Relaxed structures from a DFT study of these cases:
- interstitial N in NiSi2 (Fm-3m)
- a neutral Ni vacancy in NiSi2 (Fm-3m)
- N trapped at a vacancy of Ni in NiSi2 (Fm-3m)
- a neutral Si vacancy in NiSi2 (Fm-3m)
- N trapped at a vacancy of Si in NiSi2 (Fm-3m)
- N migration by the interstitial mechanism in NiSi2 (Fm-3m)

They can include metastable forms, forms that only their symmetry keeps from distorting, and reference structures, such as a clean host or a free molecule. Many lattices were held, and may come from another functional. Learned potentials proposed many of the starting structures, and made any amorphous part.

A supercell (1 N, 64 Ni and 127 Si atoms), relaxed in r2SCAN:
192
Lattice="0 10.7692 10.7692 10.7692 0 10.7692 10.7692 10.7692 0" pbc="T T T"
Ni 7.969 7.954 0.039
Ni 1.402 1.243 1.26
Si 4.003 4.015 1.339
Si 6.647 6.679 1.38
Si 9.13 9.242 1.579
Ni 5.365 2.695 2.684
Ni 2.635 5.331 2.694
Ni 8.07 5.392 2.7
Ni 5.292 8.02 2.731
Ni 10.794 8.14 2.662
Ni 7.889 10.655 2.878
Si 12.106 12.092 3.903
Si 1.29 3.98 4.021
Si 4.013 4.023 4.034
Si 6.709 4.042 4.035
Si 9.426 6.77 4.017
Si 12.145 9.431 4.046
Si 9.366 12.057 3.985
Si 4.073 1.345 4.072
Si 3.958 6.688 4.066
Si 6.708 6.72 4.053
Si 6.597 9.356 4.139
Si 9.414 9.433 4.076
Ni 8.076 2.712 5.367
Ni 5.356 5.378 5.391
Ni 8.061 8.059 5.409
Ni 10.772 10.764 5.38
Ni 8.062 13.444 5.392
Ni 13.444 13.447 5.372
Ni 10.745 16.141 5.407
Si 4.01 4.031 6.735
Si 6.724 4.043 6.728
Si 9.428 4.102 6.67
Si 4.016 6.731 6.743
Si 6.704 6.722 6.743
Si 9.428 6.736 6.723
Si 12.133 6.751 6.713
Si 6.703 9.421 6.743
Si 9.418 9.421 6.736
Si 12.129 9.426 6.711
Si 14.835 9.428 6.737
Si 6.716 12.105 6.727
Si 9.421 12.108 6.703
Si 12.111 12.107 6.7
Si 14.811 12.117 6.725
Si 9.408 14.787 6.735
Si 12.109 14.797 6.728
Si 6.764 1.366 6.757
Si 1.294 6.747 6.784
Si 3.969 9.424 6.784
Ni 8.148 0.049 8.099
Ni 5.381 2.698 8.077
Ni 8.072 5.394 8.069
Ni 5.363 8.084 8.086
Ni 10.782 8.076 8.069
Ni 8.065 10.768 8.074
Ni 13.469 10.767 8.068
Ni 10.768 13.449 8.078
Ni 8.079 16.149 8.083
Ni 13.441 16.159 8.089
Si 9.492 1.52 9.22
Si 6.759 4.017 9.425
Si 9.448 4.073 9.372
Si 12.146 4.064 9.384
Si 4.038 6.723 9.436
Si 6.724 6.732 9.419
Si 9.431 6.734 9.416
Si 12.123 6.719 9.415
Si 14.823 6.744 9.419
Si 4.008 9.443 9.425
Si 6.717 9.422 9.431
Si 9.424 9.422 9.418
Si 12.123 9.422 9.419
Si 14.816 9.421 9.426
Si 17.546 9.424 9.447
Si 4.049 12.133 9.41
Si 6.709 12.112 9.424
Si 9.414 12.114 9.42
Si 12.122 12.109 9.417
Si 14.819 12.108 9.423
Si 17.508 12.117 9.44
Si 6.721 14.811 9.425
Si 9.421 14.806 9.428
Si 12.111 14.804 9.429
Si 14.808 14.81 9.423
Si 12.104 17.519 9.445
Si 1.308 9.507 9.517
Si 9.396 17.511 9.463
Ni 8.164 2.662 10.736
Ni 5.413 5.362 10.77
Ni 10.777 5.37 10.757
Ni 16.115 5.358 10.768
Ni 2.714 8.079 10.77
Ni 8.081 8.072 10.766
Ni 13.459 8.065 10.769
Ni 5.364 10.765 10.774
Ni 10.77 10.768 10.769
Ni 16.161 10.756 10.768
Ni 8.056 13.457 10.771
Ni 13.475 13.455 10.772
Ni 10.766 16.144 10.782
N 20.28 10.373 11.135
Si 20.748 12.016 11.578
Si 12.101 3.875 12.094
Si 9.424 4.029 12.111
Si 6.745 6.718 12.115
Si 9.431 6.708 12.108
Si 12.105 6.691 12.111
Si 14.758 6.681 12.124
Si 4.044 9.408 12.139
Si 6.726 9.424 12.11
Si 9.423 9.418 12.116
Si 12.112 9.411 12.118
Si 14.794 9.412 12.118
Si 3.907 12.115 12.1
Si 6.687 12.112 12.116
Si 9.419 12.121 12.111
Si 12.122 12.116 12.113
Si 14.849 12.11 12.117
Si 17.605 12.078 12.136
Si 6.711 14.806 12.117
Si 9.41 14.803 12.118
Si 12.133 14.822 12.114
Si 14.823 14.804 12.115
Si 17.56 14.763 12.098
Si 9.431 17.493 12.12
Si 12.119 17.538 12.11
Si 14.836 17.508 12.107
Si 12.163 20.405 12.094
Si 17.41 9.378 12.167
Ni 16.182 13.463 13.447
Ni 13.48 16.176 13.448
Ni 8.079 5.385 13.461
Ni 5.418 8.065 13.466
Ni 10.768 8.062 13.458
Ni 8.073 10.774 13.455
Ni 13.466 10.77 13.459
Ni 21.436 13.426 13.461
Ni 10.779 13.472 13.459
Ni 13.598 21.48 13.583
Si 9.422 6.718 14.811
Si 12.089 6.701 14.819
Si 6.75 9.423 14.817
Si 9.43 9.425 14.805
Si 12.105 9.418 14.807
Si 14.757 9.407 14.844
Si 6.727 12.126 14.801
Si 9.424 12.124 14.789
Si 12.128 12.126 14.811
Si 14.815 12.122 14.797
Si 9.431 14.83 14.798
Si 12.131 14.832 14.787
Si 14.834 14.821 14.78
Si 17.518 14.797 14.802
Si 20.174 14.767 14.794
Si 14.829 17.503 14.805
Si 17.529 17.499 14.809
Si 12.137 17.551 14.774
Si 17.443 12.104 14.86
Si 14.884 20.177 14.856
Ni 10.775 10.777 16.138
Ni 13.492 13.489 16.122
Ni 10.789 16.209 16.105
Ni 16.177 16.157 16.146
Ni 8.093 8.079 16.16
Ni 13.404 8.07 16.193
Ni 5.448 10.775 16.201
Ni 16.063 10.764 16.223
Ni 13.495 18.845 16.16
Si 9.456 12.163 17.447
Si 12.164 14.872 17.446
Si 9.435 9.441 17.512
Si 12.134 12.145 17.49
Si 14.766 12.139 17.54
Si 14.828 14.821 17.488
Si 17.518 14.811 17.49
Si 14.848 17.523 17.49
Si 17.518 17.502 17.502
Si 20.198 17.528 17.545
Si 17.561 20.212 17.538
Si 12.086 9.446 17.555
Ni 10.827 13.575 18.734
Ni 16.181 13.476 18.822
Ni 13.499 16.202 18.814
Ni 13.415 10.812 18.892
Ni 16.191 18.865 18.85
Ni 21.492 18.918 18.951
Si 14.819 14.822 20.144
Si 17.467 17.458 20.194
Si 11.96 12.052 20.443
Si 20.127 20.311 20.355
Ni 13.524 13.532 21.426
